DFT results

Q: What does r2SCAN meta-GGA give for ordered Sr₀.₂₅Ca₀.₇₅Te₀.₅S₀.₅ in Cmmm, #65 (under biaxial strain of +0.75% in the (001) plane)?
A: The strain energy is 0.959 meV/atom and the average in-plane stress (σ_xx + σ_yy)/2 (tensile > 0) is 0.695 GPa.

Q: What does r2SCAN meta-GGA give for orthorhombic calcium metagermanate perovskite (under biaxial strain of -2.25% in the (100) plane)?
A: The strain energy is 13.78 meV/atom and the average in-plane stress (σ_xx + σ_yy)/2 (tensile > 0) is -9.769 GPa.

Q: What does MACE-MPA-0+D3(BJ) (machine-learned potential) give for In₂O₃ (indium oxide) in R3̄, #148 (strained +0.75% in shear between [112̄0] and [11̄00])?
A: The strain energy is 0.173 meV/atom and the shear stress is 0.539 GPa.

Q: What does r2SCAN meta-GGA give for K₃ScCl₆ in R3̄, #148 (uniaxially strained by +2.4% along [0001], zero transverse strain)?
A: The strain energy is 1.228 meV/atom and the applied uniaxial stress (σ > 0 for tension) is 0.536 GPa.

Task: estimate the DFT-LDA result for ordered InAs₀.₂₅P₀.₂₅Sb₀.₅ in I4̄, #82 (-1% [001] uniaxial strain).
Answer: strain energy 0.433 meV/atom and applied uniaxial stress (σ > 0 for tension) -0.443 GPa

Q: What does r2SCAN meta-GGA give for GaPSSe₃ in P1, #1 (under biaxial strain of +0.5% in the (001) plane)?
A: The strain energy is 0.081 meV/atom and the average in-plane stress (σ_xx + σ_yy)/2 (tensile > 0) is 0.098 GPa.

Task: estimate the DFT (PBEsol) result for Li2O in Fm-3m (+1.6% uniaxial strain along [110]).
Answer: strain energy 0.912 meV/atom and applied uniaxial stress (σ > 0 for tension) 2.382 GPa

Q: What does PET-OMat-S (machine-learned potential) give for MgTi2O4 in Fd-3m (+3% biaxial strain in the (110) plane)?
A: The strain energy is 14.45 meV/atom and the average in-plane stress (σ_xx + σ_yy)/2 (tensile > 0) is 6.983 GPa.

Q: What does DFT (PBEsol) give for BeZn₄S₅ in I4̄m2, #119 (under biaxial strain of -1.2% in the (001) plane)?
A: The strain energy is 1.742 meV/atom and the average in-plane stress (σ_xx + σ_yy)/2 (tensile > 0) is -1.298 GPa.

Q: What does r2SCAN meta-GGA give for ordered In₀.₇₅Al₀.₂₅As₀.₅Sb₀.₅ in Cmm2, #35 (+1% [010] uniaxial strain)?
A: The strain energy is 0.703 meV/atom and the applied uniaxial stress (σ > 0 for tension) is 0.742 GPa.

Task: estimate the r2SCAN meta-GGA result for Ba₂Y₂O₅ in C2/m, #12 (-3% [100] uniaxial strain).
Answer: strain energy 5.935 meV/atom and applied uniaxial stress (σ > 0 for tension) -3.649 GPa

Q: What does DFT (PBEsol) give for scheelite calcium tungstate (-3% [001] uniaxial strain)?
A: The strain energy is 4.201 meV/atom and the applied uniaxial stress (σ > 0 for tension) is -3.587 GPa.

Q: What does DFT-LDA give for CdSiP2 in I-42d (+3.6% uniaxial strain along [110])?
A: The strain energy is 8.447 meV/atom and the applied uniaxial stress (σ > 0 for tension) is 3.592 GPa.

Q: What does SevenNet-0 (machine-learned potential) give for BaSrCa₂Sb₂O in I4mm, #107 (under biaxial strain of -1.2% in the (001) plane)?
A: The strain energy is 1.719 meV/atom and the average in-plane stress (σ_xx + σ_yy)/2 (tensile > 0) is -0.772 GPa.

Q: What does GAM give for Pb₄SnS₄Se in R3̄m, #166 (under biaxial strain of +2% in the (0001) plane)?
A: The strain energy is 5.241 meV/atom and the average in-plane stress (σ_xx + σ_yy)/2 (tensile > 0) is 1.466 GPa.

Q: What does r2SCAN+D3(BJ) give for Ruddlesden–Popper Sr₃Ti₂O₇ (strained +2.25% in shear between [100] and [001])?
A: The strain energy is 1.693 meV/atom and the shear stress is 1.886 GPa.